First-principles data

| Compound | Space group | Case | Method | Remark | Result |
|---|---|---|---|---|---|
| monoclinic hafnia | P2$_{1}$/c | O$_{i}$-S$_{O}$ associate | r2SCAN meta-GGA | S_O–O_i(0) has rearranged away from the named sites | (0/2−) charge transition level above the VBM 2.38 eV |
| ordered Mg$_{0.5}$Hg$_{0.25}$Zn$_{0.25}$Se | I$\bar{4}$2m | Li$_{Mg}$ center | r2SCAN+rVV10 with HSE06 band edges | - | (0/−) charge transition level above the VBM 0.45 eV; (0/−) charge transition level below the CBM 1.69 eV |